First-principles data

According to DFT-r2SCAN, a Be4CuPt(2 1 0) slab in No. 216 has a surface energy γ of 2.4 J/m². At the DFT-r2SCAN level, a KTiO4H3(0001) slab in No. 148 shows a surface energy γ of 0.3 J/m². According to r2SCAN+rVV10, a chalcopyrite SnZnP2(1 0 1) slab has a surface energy γ of 0.9 J/m². According to DFT-r2SCAN, a Na3SeF(2 1 1) slab in No. 127 has a surface energy γ of 0.6 J/m². Experiment gives Ge (Fd-3m) a surface energy of 1.06 J/m² ({111} implied). According to DFT-r2SCAN, a diamond-cubic Ge(2 1 1) slab in No. 227 has a surface energy γ of 1.2 J/m². According to r2SCAN+rVV10, a GaSCl(10-17) slab in No. 160 has a surface energy γ of 0.4 J/m². According to DFT-r2SCAN, a W5Sc2B7(1 1 7) slab in No. 63 has a surface energy γ of 2.7 J/m². At the DFT-r2SCAN level, a CdTb2S4(0 0 1) slab in No. 62 (remark: perhaps lowered by a distortion) shows a surface energy γ of 0.7 J/m². According to r2SCAN+rVV10, a 2H-AlAuO2(10-10) slab in No. 194 has a surface energy γ of 1.3 J/m². According to DFT-r2SCAN, the (110) surface of BeZnPo2 in I-42d has a surface energy γ of 0.3 J/m². According to r2SCAN+rVV10, the (114) surface of Na2LiBa4AgTe4F4 in P-4m2 has a surface energy γ of 0.6 J/m². At the DFT-r2SCAN level, a Cu4NiGe(1 0 0) slab in No. 11 (spin polarization neglected) shows a surface energy γ of 1.4 J/m². According to DFT-r2SCAN, a GaBe2LiSe4(1 1 0) slab in No. 82 has a surface energy γ of 0.7 J/m². At the r2SCAN+rVV10 level, the (10-11) surface of HgCd3TeSe3 in R3m shows a surface energy γ of 0.4 J/m². At the DFT-r2SCAN level, a NiP(0 1 0) slab in No. 61 (spin polarization neglected) shows a surface energy γ of 0.9 J/m². According to DFT-PBEsol, an AlRe3ZrSc(10-12) slab in No. 186 has a surface energy γ of 2.7 J/m². According to r2SCAN+rVV10, a GaB4As5(2 1 -1) slab in No. 5 has a surface energy γ of 1.4 J/m². At the DFT-r2SCAN level, an In23CuSb8S48(1 0 0) slab in No. 6 (remark: may be polar) shows a surface energy γ of 0.3 J/m². According to DFT-r2SCAN, a BeIrSr2(0001) slab in No. 160 has a surface energy γ of 0.3 J/m². According to DFT-r2SCAN, a Ga2Co2Ta3(0 0 1) slab in No. 139 has a surface energy γ of 0.9 J/m². According to r2SCAN+rVV10, a ZrAgCsS3(1 0 0) slab in No. 11 has a surface energy γ of 0.5 J/m². At the DFT-r2SCAN level, the (12-32) surface of GaAl7O12 in R-3 shows a surface energy γ of 1.9 J/m². According to DFT-r2SCAN, a Lu2GeO5(1 0 1) slab in No. 58 has a surface energy γ of 0.9 J/m². According to DFT-r2SCAN, the (110) surface of BeGa2SiAs4 in I-4 has a surface energy γ of 1.1 J/m². According to DFT-r2SCAN, a Re3Nb2Ta(10-14) slab in No. 164 has a surface energy γ of 3.5 J/m². At the r2SCAN+rVV10 level, the (110) surface of LiTlBa2Te3 in Cmce shows a surface energy γ of 0.4 J/m². At the r2SCAN+rVV10 level, an OsRuTe4(0 0 1) slab in No. 10 (remark: may be polar) shows a surface energy γ of 1.3 J/m². According to r2SCAN+rVV10, the (110) surface of RaTiO3 in Pm-3m has a surface energy γ of 1.1 J/m². At the DFT-r2SCAN level, a TaCsO3(1 2 0) slab in No. 57 shows a surface energy γ of 0.2 J/m². According to DFT-r2SCAN, an Al8Mg3Sr3(1 2 3) slab in No. 71 has a surface energy γ of 0.8 J/m². At the DFT-r2SCAN level, the (131) surface of NbW2B in Cmcm shows a surface energy γ of 3.6 J/m². According to DFT-r2SCAN, a NiAc2N(0 1 0) slab in No. 63 (spin polarization neglected) has a surface energy γ of 0.5 J/m².